Simulation summary

Rb2CrF4 (space group I4/mmm)
functional: PBEsol
volume: 17 Å³ per atom

Ag2In2Te3Se (space group C2, monoclinic)
functional: SevenNet-0 (machine-learned potential)
bulk modulus: 35 GPa

intermetallic Li2AuCu3 (space group P4/mmm, tetragonal), same cell size and shape as Pd2AuCu3
functional: optPBE-vdW
density of states within about 0.2 eV of the Fermi level: 0.309 states/eV per atom

molybdenum
functional: r2SCAN
electrons' mean free path at 300 K: 13.28 nm

beryllium cadmium selenide (BeCd3Se4) (space group I-42m, tetragonal)
functional: r2SCAN
mean electron effective mass: 0.13 electron masses

Sr2Ag2PSb (space group Amm2, orthorhombic)
functional: r2SCAN+D4
volume: 26 Å³ per atom

MgZn3SSe3 (space group Cm)
functional: r2SCAN
volume: 23 Å³ per atom

Mn2FeNi (space group Pmm2), at 4 GPa
functional: MEAM (force field)
lowest optical phonon at the zone centre (negative if imaginary): 120.7 cm⁻¹

barium lanthanum nickel phosphide (BaLaNi2P2) (space group P-3m1, trigonal), same cell size and shape as BaLaNi2As2
functional: SevenNet-l3i5 (machine-learned potential)
remark: without LO-TO splitting
highest zone-center phonon frequency: 204 cm⁻¹

Ba6ZrSe5S3 (space group Fmm2, orthorhombic)
functional: vdW-DF3-opt1
volume: 35 Å³ per atom

potassium actinium lanthanum selenide (K2AcLaSe4) (space group P2/m, monoclinic)
functional: HSE06
calculated band gap: 3.2 eV

Si2CGe (space group I-42d, tetragonal), -0.75% (001) biaxial strain
functional: r2SCAN
calculated band gap: 0.8 eV

InGa3P2Sb2 (space group P-4m2)
functional: PBEsol
elastic constant C44: 37.43 GPa
Poisson's ratio (Hill average): 0.280
Vickers hardness (empirical estimate): 4.738 GPa
longitudinal speed of sound in a polycrystal: 4.462 km/s
transverse speed of sound in a polycrystal: 2.468 km/s
elastic Debye temperature: 278.6 K

francium magnesium iodide (FrMgI3) (space group P6_3/mmc, hexagonal)
functional: PET-MAD-S 1.6+D3(BJ) (machine-learned potential)
volume: 41 Å³ per atom

Cu2TeI3Br3 (space group P1, triclinic)
functional: rVV10
volume: 32 Å³ per atom

Hg3STeSe (space group P2_1, monoclinic)
functional: PBEsol
shear modulus (Hill average): 14.02 GPa
Young's modulus (Hill average): 38.45 GPa
highest zone-centre vibration of the computed cell: 256.7 cm⁻¹
energy of mixing from Hg3SSe2 and Hg3STe2 in the Cmc21 structure: 2.278 meV/atom
Poisson's ratio (Hill average): 0.372
longitudinal speed of sound in a polycrystal: 2.942 km/s